C4H10Br2CuN10 (P-1) by rVV10 => formation energy -0.07 eV/atom
SrMgPF (P4/nmm) by rev-vdW-DF2 => formation energy -2.15 eV/atom
Lu6ZnAl5 (Cmmm) by BEEF-vdW (remark: doubtful: it includes the strain energy of another functional's geometry) => formation energy -0.36 eV/atom
PbAg2IrF8 (P2/m) by r2SCAN => formation energy -1.73 eV/atom
MgMoO4 (I41/a) by PBEsol => formation energy -2.30 eV/atom [lab value: MgMoO4 (C2/m): formation enthalpy = -2.4197 eV/atom (298 K)]
NaCaLuF6 (P3) by r2SCAN+rVV10 (remark: doubtful: it includes the strain energy of another functional's geometry) => formation energy -4.13 eV/atom
ordered Zr0.375Ti0.625Si (Pm) by mBEEF (remark: doubtful: it includes the strain energy of another functional's geometry) => formation energy -0.76 eV/atom
Mg2HgZnS4 (I-42m) by HSE06 => formation energy -1.06 eV/atom
LaCr7O12 (Im-3) by PBEsol => formation energy -2.11 eV/atom
In6AlAs6P (R3m) by SevenNet-l3i5 (machine-learned potential) => formation energy -0.26 eV/atom
Ta2SnS4Se2 (P3m1) by rVV10 => formation energy -0.69 eV/atom
ordered In0.5Al0.5Te (I-42d) by LDA => formation energy -0.24 eV/atom
CoMgIn3 (Pm-3m) by OFR2 (remark: doubtful: it includes the strain energy of another functional's geometry) => formation energy 0.10 eV/atom
BaCd2 (Imma) by r2SCAN+rVV10 => formation energy -0.37 eV/atom
Ta5Al6 (Cmmm) by PBEsol => formation energy -0.18 eV/atom
SnC2N2Te2 (P-1) by r2SCAN+rVV10 => formation energy 0.37 eV/atom